Simulation summary

zeta′-SnAu$_{5}$, r2SCAN structure
functional: r2SCAN + Boltzmann transport with a constant mean free path
remark: not checked against measurements
transverse orbital magnetoresistance ratio averaged over three axes for field times mean free path of 100 T nm: 2.3 %
transverse orbital magnetoresistance ratio averaged over three axes for field times mean free path of 1000 T nm: 52 %
longitudinal Lorentz-force magnetoresistance Δρ/ρ$_{0}$ (three-axis mean, B × mean free path = 100 T nm): 1.2 %
longitudinal Lorentz-force magnetoresistance Δρ/ρ$_{0}$ (three-axis mean, B × mean free path = 1000 T nm): 31 %